crystal & symmetry & system & functional & remark & activation energy of diffusion at a fixed vacancy concentration [eV] \\
\hline
Nb2N & P-31m & vacancy-assisted Co migration, Nb-site substitutional–vacancy pair, vacancy also on the Nb site & RPBE on r2SCAN geometries & the same calculation in r2SCAN missed its lab check; a lower path may be missing & 2.24 \\